Computed values

Calculations on Ge on Al's site next to Si on Al's site in alpha-Al2O3 in R-3c (in its lowest form at each charge) with r²SCAN (remark: not checked against measurements) yield a lowest principal value of the force dipole tensor at defect charge q = 0 (positive when it dilates the crystal) of 10.3 eV, a P2 (q = 0), elastic dipole tensor eigenvalue with P1 ≤ P2 ≤ P3 (positive for expansion) of 15.6 eV and a largest principal value of the elastic dipole tensor in charge state 0 (positive for lattice expansion) of 15.6 eV.

With optB88-vdW//rev-vdW-DF2, we obtain for surface decomposition of AlCl2I* to AlCl2* + I* on the Al termination of Ni2Al3(10-11) (remark: this method puts whole depositions too far uphill) a reaction energy at infinite separation of the adsorbed species of -0.01 eV.

Calculations on halite-structured Al0.67Sc0.33N with a cation-site Zn occupancy of 2.08% and an anion-site O occupancy of 2.08% (no applied stress, one SQS realization with cell contents Al31Sc16ZnN47O) with HSE06 on r2SCAN+rVV10 geometries (remark: the same calculation in r2SCAN+rVV10 missed its lab check) yield an E − Ewz of 116.4 meV per formula unit.

With RPBE//r2SCAN+rVV10, we obtain for the reaction O-H* + MgCp2 → O-Mg(C5H5)* + CpH (first ligand exchange) on Ge(100)-(2×1), OH + H on every dimer, non-alternating (all OH on the same side of the dimer row) (surface supercell of 1.28 nm²) (remark: not checked against measurements) a ΔE_ads before reaction (negative if bound) of 0.75 eV, an energy of the separated products relative to the separated reactants of -0.34 eV, a reaction energy at the most stable site found, from separated reactants to separated products of -0.45 eV, a product-complex energy relative to the separated reactants (products adsorbed, not yet desorbed) of 0.28 eV and a desorption energy E_des (gaseous product) of -0.63 eV.

Calculations on atomic Cu on a single HfSe2 sheet (1T polytype, isolated adatom) with r2SCAN+rVV10 (remark: may depend on the cell and k-mesh) yield a closest Se separation at the energetically most favourable adsorption site of 2.30 Å, a height above the topmost atom of the clean surface at the most stable adsorption site of 0.31 Å, a Bader charge at the most stable site of 0.28 e and an adatom spin moment magnitude (Hirshfeld) at the preferred adsorption site of 0.00 μB.

Calculations on Ir on Ga's site in wurtzite GaN in P63mc (charge -1, spin 3/2, about C3v symmetry, nucleus: N with 3 Ga at 1.90 Å and 1 Ir at 2.11 Å, 2.11 Å from the atom with the most spin) with HSE yield an a_iso(¹⁴N) of 4.72 MHz, a ¹⁴N dipolar HFCC A_dip (A∥ = A_iso + 2A_dip) of 1.02 MHz, a ¹⁴N nuclear quadrupole coupling constant of 0.01 MHz, an atomic spin population (Voronoi partitioning) of 0.150 electrons, a Ns↑ − Ns↓ in the atom's PAW sphere of 0.005 electrons and an atomic p spin population ρp (PAW sphere) of 0.066 electrons.

With HSE06-D3(BJ)//r2SCAN+rVV10 with a ωB97M-V cluster correction, we obtain for the etch step (*O)2SiF2 + ClF3(g) → (*O)SiF3 + *OClF2 (ClF3 breaking the Si-O back bond; once the site has reacted with 1 HF) on amorphous SiO2 with 4.1 F per nm² (at the Si that starts bonded to F at 1.56, F at 1.57, O at 1.60 and O at 1.60 Å, whose 1.60 Å bond breaks, 1.45 nm² cell) (remark: not checked against measurements; one patch of a glass that a learned potential made; one site of one small amorphous model; the surface is metastable, as it has a lower form) an energy of adsorption before reaction (negative = favourable) of -0.29 eV and an energy of reaction (infinitely separated reactants to product) of -0.27 eV.

With HSE06 ΔSCF, we obtain for a C atom (bonded to 1 H at 1.09 Å and 3 Si at 1.84 to 1.95 Å; bonded to the added H; 0.8 Å into the 4H-SiC from the interface at the C face (000-1) of 4H-SiC) at interstitial H (charge -1; 0.2 Å into the amorphous SiO2 from the interface at the C face (000-1) of 4H-SiC) in a stack of nitrided 4H-SiC/SiO2 stack with (0001) and (000-1) interfaces (remark: atoms' shifts narrowly missed their lab check; one small model of the interface; atoms move off their sites) a ΔBE (C 1s, same atom, with defect minus without) of -2.51 eV.

With LAK with a full core hole on r2SCAN geometries, we obtain for an O atom (neighbours Ga at 1.87 Å (which has 4 O), Zn at 1.97 Å (4 O), Zn at 2.00 Å (4 O), In at 2.20 Å (6 O)) in amorphous phase of InGaZnO4 (3 K/ps quench) (pristine structure from quench run 7, 1 eV line broadening, absolute energy scale set by the measured peak of ZnO) (remark: not checked against measurements; a learned potential made the glass) an O K-edge XANES peak height (absolute cross section, peak 1 of 3) of 1.10 Mb, a σ_abs at O K-edge peak 2 of 3 of 1.04 Mb and an O K-edge XANES intensity at the top of peak 3 of 3 (as a cross section) of 0.31 Mb.

Calculations on those unreacted Si-H bonds that were held in place (8 per cell) around the step Ge2H6(g) → GeH3* + GeH3* (at two bonded surface atoms (bare Ge and bare Ge)) on H/Si(110) (H-capped everywhere but the reacting site) (simulation cell of 1.3 nm²) with finite-field PBEsol (remark: not checked against measurements; each bond is taken as a local mode) yield a sum of the infrared intensities of their stretching vibrations before the step, for light polarized along the surface normal of 57 km/mol.

Calculations on the reaction NiCp(NO)* → Ni(cyclo[CCHCHCHCH])(NO)* + H* on Si-terminated NiSi2(111) precovered with 2.6 N(CH3)2 per nm² (A = 1.15 nm²) with optB88-vdW//rev-vdW-DF2 (remark: the same calculation in rev-vdW-DF2 missed its lab check on clean surfaces' barriers; the barrier may be too low, as DFT didn't follow the whole path) yield a barrier height from the adsorbed reactant to the transition state of 1.47 eV and an ETS − E(gas-phase reactant) of 0.00 eV.

Calculations on an As vacancy near the interface of pseudomorphic In0.5Al0.5As on In0.5Ga0.5As(001) (8.1 Å into the In0.5Al0.5As from interface 2, at a site bonded to 2 Al + 2 In) with r²SCAN (remark: one site in one model; the same calculation in HSE06 missed its lab check) yield a U_eff = E(q+1) + E(q−1) − 2E(q) at q = 0 of -0.11 eV.